Computed values

tetragonal Fe6GaGe (No. 123) / r²SCAN / mean Bader atomic volume of iron 11.5 Å3 / mean Bader atomic volume of gallium 13.1 Å3 / mean Bader atomic volume of germanium 14.8 Å3
trigonal LaCeCu2Ge2 (No. 164) / r²SCAN / magnitude of C_Q(Cu) 45.3 MHz / maximum copper nuclear quadrupole resonance (NQR) frequency 22.7 MHz / V_zz(Ge) -2.37 ×10²¹ V/m² / germanium electric field gradient (EFG) asymmetry parameter 0.00 / magnitude of C_Q(Ge) 11.2 MHz / maximum germanium nuclear quadrupole resonance (NQR) frequency 1.87 MHz
tetragonal Y8Ge5As (No. 82) / r²SCAN / elastic modulus c16 -1.3 GPa
orthorhombic FeS (No. 67) / r2SCAN+rVV10 / in-plane m_e* 1.4 m₀ / electron density-of-states effective mass 2.7 m₀ / effective density of states at the conduction band edge at 300 K 1.1e+20 cm⁻³ / energy separation to the next conduction band of the same spin 0.29 eV / effective mass (holes) 1.8 m₀ / intralayer hole effective mass 1.2 m₀
Ca6In5Ge (Cmmm) / r²SCAN / ⟨q_Bader⟩(Ca) 1.31 e / ⟨q_Bader⟩(In) -1.21 e / ⟨q_Bader⟩(Ge) -1.81 e
orthorhombic Pd5Pt6In (No. 71) / r²SCAN / absorptive part of the interband relative permittivity at 0.5 eV 128 / absorptive part of the interband relative permittivity at 0.75 eV 73 / absorptive part of the interband relative permittivity at 1 eV 52 / absorptive part of the interband relative permittivity at 1.25 eV 39 / absorptive part of the interband relative permittivity at 1.5 eV 30 / absorptive part of the interband relative permittivity at 2 eV 19
monoclinic RhPd3B2 (No. 12) / r²SCAN / ρλ along the worst axis 19.4 ×10⁻¹⁶ Ω m²
tetragonal TiCu2 (No. 139) / r²SCAN / mean Bader atomic volume of titanium 10.4 Å3 / mean Bader atomic volume of copper 14.6 Å3
orthorhombic Ca3Ag4Au4 (No. 71) / r²SCAN / calculated fundamental gap including spin–orbit effects 0.00 eV
tetragonal Yb2Pt2Pb (No. 127) / r²SCAN / hyperbolic window width 0.00 eV / interband ε_2 averaged over 800–2500 nm 51
Cu2PdSiTe4 (I-42m) / r2SCAN+rVV10 / g(E_F) 0.53 per eV per atom
monoclinic KCuMnSe3 (No. 11) / HSE06 / calculated VBM–CBM gap 0.00 eV
orthorhombic SrPd2Bi (No. 33) / r²SCAN / ħω_p 2.26 eV / root-mean-square Fermi velocity 4.20 ×10⁵ m/s / ρ_0 × λ 44.8 ×10⁻¹⁶ Ω m² / smallest principal plasma frequency 1.53 eV / maximum plasma energy ħω_p 3.00 eV / ρ_0λ along the best axis 27.7 ×10⁻¹⁶ Ω m²
tetragonal Ti4NbRh3 (No. 123) / r²SCAN / Ti 3d orbital occupancy per atom 2.8 / centre of gravity of the occupied Ti 3d states with respect to the Fermi energy -2.33 eV / Nb 4d orbital occupancy per atom 4.5 / centre of gravity of the occupied Nb 4d states with respect to the Fermi energy -1.74 eV / Rh 4d orbital occupancy per atom 8.3 / centre of gravity of the occupied Rh 4d states with respect to the Fermi energy -3.52 eV
orthorhombic Nb2CoIr5 (No. 38) / r²SCAN / V_zz(Co) -2.35 ×10²¹ V/m² / cobalt electric field gradient (EFG) asymmetry parameter 0.29 / magnitude of C_Q(Co) 23.9 MHz / maximum cobalt nuclear quadrupole resonance (NQR) frequency 5.07 MHz
orthorhombic ThCu5In (No. 62) / r²SCAN / ρλ along the worst axis 32.6 ×10⁻¹⁶ Ω m²
K2AgF5 (C2/c) / r²SCAN / heat of formation -2.16 eV atom⁻¹
orthorhombic LaSbTe (No. 62) / r2SCAN+rVV10 / bulk modulus B 56 GPa
monoclinic Ce5ZrN6 (No. 12) / r²SCAN / nearest-neighbour Zr–N distance 2.33 Å / nearest-neighbour Ce–N distance 2.48 Å
orthorhombic Mn6NiRh5 (No. 71) / r²SCAN / ħω_p 4.14 eV / root-mean-square Fermi velocity 3.92 ×10⁵ m/s / ρ_0 × λ 13.0 ×10⁻¹⁶ Ω m² / smallest principal plasma frequency 3.98 eV / maximum plasma energy ħω_p 4.31 eV / ρ_0λ along the best axis 12.2 ×10⁻¹⁶ Ω m²
tetragonal CaNiRuGa2 (No. 119) / r²SCAN / V_zz(Ga) -5.99 ×10²¹ V/m² / gallium electric field gradient (EFG) asymmetry parameter 0.33 / magnitude of C_Q(Ga) 24.8 MHz / maximum gallium nuclear quadrupole resonance (NQR) frequency 12.6 MHz
Al2SbAs (P-4m2) / r2SCAN+rVV10 / heat of formation -0.39 eV atom⁻¹
stannite Cu2CdGeSe4 / r²SCAN / incompressibility K 64.0 GPa
monoclinic Y4Pt2In5 (No. 10) / r²SCAN / absorptive part of the interband relative permittivity at 3 eV 12 / absorptive part of the interband relative permittivity at 5 eV 6.9